## Pb₂V₃O₉ (space group Cc)
r2SCAN+U results
calculated Eg: 1.52 eV

## MnFe₂P (space group I4̄)
r2SCAN meta-GGA results
Mn magnetic moment: 2.98 μB
P magnetic moment: -0.11 μB

## NiIn₁₀S₁₀ (space group Pbam)
r2SCAN meta-GGA results
hole mass parallel to the c-axis: 0.22 mₑ
hole effective mass along [100]: 1.2 mₑ
hole mass along the b-axis: 1.8 mₑ

## CoAt₂ (space group I4̄2d)
r2SCAN+rVV10 results
n-type DOS effective mass: 12 mₑ
Nc at room temperature: 1.1e+21 per cm³
gap to the next-higher conduction band in the same spin channel: 0.00 eV
valence-band hole effective mass: 2.3 mₑ
hole density-of-states effective mass: 3.9 mₑ
effective DOS Nv (T = 300 K): 1.9e+20 per cm³